Computed values

MnPd6As [P4/mmm] was studied in r2SCAN, where its saturation magnetisation μ_0M_s equals 0.50 T and its spin polarization at the Fermi level equals -18 %.

Within r2SCAN, Sc2Mo4Ni3C3 [C2/c] is found to have a saturation magnetisation μ_0M_s of 0.11 T and a spin polarization at the Fermi level of 0.0 %.

Cu3MgNi4O12 [Im-3] was studied in r2SCAN+U, where its saturation magnetisation μ_0M_s equals 0.19 T and its spin polarization at the Fermi level equals 100 %.

Within r2SCAN, CrNi14Al [P4/mmm] is found to have a saturation magnetisation μ_0M_s of 0.35 T and a spin polarization at the Fermi level of -73 %.

MnAm(SeO3)2Cl [P-1] was studied in r2SCAN+U, where its saturation magnetisation μ_0M_s equals 0.72 T.

EuV2O6 [C2/m] was studied in r2SCAN, where its saturation magnetisation μ_0M_s equals 0.62 T and its spin polarization at the Fermi level equals 100 %.

Cs2U3PuO12 [R-3m] was studied in r2SCAN+U, where its saturation magnetisation μ_0M_s equals 0.13 T.

Within r2SCAN, CaFeAl3 [Pm-3m] is found to have a saturation magnetisation μ_0M_s of 0.12 T and a spin polarization at the Fermi level of 75 %.